DFT results

At the BLYP level, TiMnRhGe [#216] shows a shear modulus (Hill average) of 65.09 GPa, a Young's modulus (Hill average) of 172.0 GPa, an elastic constant C11 of 269.7 GPa, an elastic constant C12 of 105.9 GPa, an elastic constant C44 of 55.78 GPa and a Poisson's ratio (Hill average) of 0.321. At the SevenNet-l3i5 (machine-learned potential) level, Au₄Ag [#87] shows a shear modulus (Hill average) of 14.26 GPa, a Young's modulus (Hill average) of 41.23 GPa, an elastic constant C11 of 143.2 GPa, an elastic constant C12 of 117.0 GPa, an elastic constant C13 of 116.9 GPa and an elastic constant C33 of 140.7 GPa. According to PET-MAD-S 1.6 (machine-learned potential), GaInS2 [R-3m] has a shear modulus (Hill average) of 24.79 GPa, a Young's modulus (Hill average) of 64.82 GPa, an elastic constant C11 of 96.79 GPa, an elastic constant C12 of 40.34 GPa, an elastic constant C13 of 35.12 GPa and an elastic constant C33 of 90.50 GPa. At the PBEsol level, K₆H₂ClF₃ [#8] shows a shear modulus (Hill average) of 12.83 GPa, a Young's modulus (Hill average) of 32.09 GPa, a Poisson's ratio (Hill average) of 0.251, a longitudinal speed of sound in a polycrystal of 4.277 km/s and a transverse speed of sound in a polycrystal of 2.466 km/s. According to BEEF-vdW, WZnGa₂ [#119] (remark: doubtful: differences from other cells or methods may come from unequal k-meshes, smearings or other settings) has a shear modulus (Hill average) of 89.07 GPa, a Young's modulus (Hill average) of 220.9 GPa, an elastic constant C11 of 249.5 GPa, an elastic constant C12 of 131.3 GPa, an elastic constant C13 of 63.83 GPa and an elastic constant C33 of 263.1 GPa. At the MACE-MPA-0 (machine-learned potential) level, TiFe2B4 [Immm] shows a shear modulus (Hill average) of 191.1 GPa, a Young's modulus (Hill average) of 460.6 GPa, a Poisson's ratio (Hill average) of 0.205, a longitudinal speed of sound in a polycrystal of 9.325 km/s, a transverse speed of sound in a polycrystal of 5.681 km/s and an elastic Debye temperature of 929.3 K. According to MACE-MPA-0 (machine-learned potential), Sr₂Sc₂O₅ [#12] has a shear modulus (Hill average) of 45.96 GPa, a Young's modulus (Hill average) of 116.7 GPa, a Poisson's ratio (Hill average) of 0.270, a longitudinal speed of sound in a polycrystal of 5.907 km/s, a transverse speed of sound in a polycrystal of 3.316 km/s and an elastic Debye temperature of 443.1 K. At the SevenNet-l3i5 (machine-learned potential) level, Mn₄GaIn [#65] (remark: doubtful: it relaxed to a cell whose proportions differ from the given one's by over 8%) shows a shear modulus (Hill average) of 44.87 GPa, a Young's modulus (Hill average) of 121.2 GPa, a Poisson's ratio (Hill average) of 0.351, a longitudinal speed of sound in a polycrystal of 4.870 km/s, a transverse speed of sound in a polycrystal of 2.332 km/s and an elastic Debye temperature of 327.4 K. According to PET-OMat-S (machine-learned potential), Mo₄Ir [#87] has a shear modulus (Hill average) of 78.27 GPa, a Young's modulus (Hill average) of 213.1 GPa, an elastic constant C11 of 376.8 GPa, an elastic constant C12 of 161.0 GPa, an elastic constant C13 of 237.5 GPa and an elastic constant C33 of 280.8 GPa. Experiment gives AlPO4 (berlinite, P3121) a shear modulus of 33 GPa (298 K, isotropic average, constant electric field). Experiment gives AlPO4 (α-quartz type, P3121) a Poisson's ratio of 0.09 (298 K, Hill average from single-crystal constants, ultrasonic pulse), a longitudinal speed of sound of 5.29 km/s (298 K, Hill average from single-crystal constants, ultrasonic pulse) and a transverse speed of sound of 3.55 km/s (298 K, Hill average from single-crystal constants, ultrasonic pulse). At the PBEsol level, AlPO4 [Cmcm] shows a shear modulus (Hill average) of 96.14 GPa, a Young's modulus (Hill average) of 230.3 GPa, a Poisson's ratio (Hill average) of 0.198, a longitudinal speed of sound in a polycrystal of 8.569 km/s and a transverse speed of sound in a polycrystal of 5.258 km/s. Experimentally, Nb (Im-3m) has a shear modulus of 37.7 GPa, a Young's modulus of 103 GPa (bcc, 298 K), a C11 of 246 GPa (cubic, single crystal, 298 K), a C12 of 134 GPa (single crystal, 298 K, adiabatic), a C44 of 28.7 GPa (bcc, 298 K) and a Poisson's ratio of 0.397 (293 K, isotropic aggregate). At the PET-MAD-S 1.6 (machine-learned potential) level, bcc Nb shows a shear modulus (Hill average) of 7.86 GPa, a Young's modulus (Hill average) of 23.02 GPa, an elastic constant C11 of 142.6 GPa, an elastic constant C12 of 88.74 GPa, an elastic constant C44 of 2.27 GPa and a Poisson's ratio (Hill average) of 0.464. According to PET-OMat-S (machine-learned potential), AlPS2Se2 [P1] has a shear modulus (Hill average) of 12.30 GPa, a Young's modulus (Hill average) of 30.05 GPa, a Poisson's ratio (Hill average) of 0.222, a longitudinal speed of sound in a polycrystal of 3.388 km/s, a transverse speed of sound in a polycrystal of 2.026 km/s and an elastic Debye temperature of 225.7 K. According to PBEsol, YbAu₃B₂ [#191] has a shear modulus (Hill average) of 50.28 GPa, a Young's modulus (Hill average) of 135.9 GPa, an elastic constant C11 of 201.3 GPa, an elastic constant C12 of 119.4 GPa, an elastic constant C13 of 127.3 GPa and an elastic constant C33 of 231.7 GPa. At the MACE-MPA-0 (machine-learned potential) level, HfCrPd₆ [#123] shows a shear modulus (Hill average) of 77.22 GPa, a Young's modulus (Hill average) of 199.7 GPa, an elastic constant C11 of 237.9 GPa, an elastic constant C12 of 125.7 GPa, an elastic constant C13 of 124.1 GPa and an elastic constant C33 of 226.1 GPa. According to PET-MAD-S 1.6 (machine-learned potential), Hf₂Ti₂BiSb [#107] has a shear modulus (Hill average) of 32.91 GPa, a Young's modulus (Hill average) of 89.71 GPa, an elastic constant C11 of 129.8 GPa, an elastic constant C12 of 94.42 GPa, an elastic constant C13 of 95.67 GPa and an elastic constant C33 of 155.0 GPa. According to PBEsol, NaAcFeH₆ [#156] has a shear modulus (Hill average) of 30.09 GPa, a Young's modulus (Hill average) of 77.12 GPa, an elastic constant C11 of 132.3 GPa, an elastic constant C12 of 37.27 GPa and an elastic constant C13 of 28.92 GPa.